Simulation summary

1. initially bare Cu(111), then modified (added F: 9.1 per nm²), recoil ejection of Cu from the surface, kick along the outward normal to the Cu atom, which has 9 Cu-Cu and 2 Cu-F bonds to the surface and lies 1.33 Å below the highest atom, 0.66 nm² cell at 0 K, one trajectory after a recoil of 5.908 eV: r2SCAN molecular dynamics (remark: may be off, as the trajectory didn't conserve energy well) upward displacement of the Cu atom at 112.27 fs 3.57 Å, upward displacement of the Cu atom at 135.15 fs 4.02 Å, upward displacement of the Cu atom at 167.84 fs 4.55 Å